Simulation summary

PBE0-D3(BJ) gives the gas-phase reaction BiMe2(NCO) → BiMe2 + NCO a Bi-N bond distance to the departing ligand in the reactant complex of 2.156 Å, a cumulative Wiberg-Mayer bond order of the leaving ligand to the remaining fragment of 0.68, a relaxed bond force constant k_relaxed for the bond that dissociates of 198 N/m, a net Bader charge on the leaving group in the reactant of -0.65 e and a De (frozen fragment geometries) of 330 kJ mol⁻¹. PBE0-D3(BJ) predicts that the gas-phase reaction BiMe2(NiPr2) → BiMe2 + NiPr2 has a Bi-N bond distance to the departing ligand in the reactant complex of 2.138 Å, a cumulative Wiberg-Mayer bond order of the leaving ligand to the remaining fragment of 0.84, a relaxed bond force constant k_relaxed for the bond that dissociates of 211 N/m, a net Bader charge on the leaving group in the reactant of -0.49 e and a De (frozen fragment geometries) of 202 kJ mol⁻¹. PBE0-D3(BJ) predicts that the gas-phase reaction BiCl2(NEtMe) → BiCl2 + NEtMe has a Bi-N bond distance to the departing ligand in the reactant complex of 2.110 Å, a cumulative Wiberg-Mayer bond order of the leaving ligand to the remaining fragment of 0.90, a relaxed bond force constant k_relaxed for the bond that dissociates of 226 N/m, a net Bader charge on the leaving group in the reactant of -0.40 e and a De (frozen fragment geometries) of 212 kJ mol⁻¹. PBE0-D3(BJ) predicts that the gas-phase reaction BiMe2(hmds) → BiMe2 + hmds (hmds: bis(trimethylsilyl)amido) has a Bi-N bond distance to the departing ligand in the reactant complex of 2.175 Å, a cumulative Wiberg-Mayer bond order of the leaving ligand to the remaining fragment of 0.79, a relaxed bond force constant k_relaxed for the bond that dissociates of 203 N/m, a net Bader charge on the leaving group in the reactant of -0.53 e and a De (frozen fragment geometries) of 280 kJ mol⁻¹.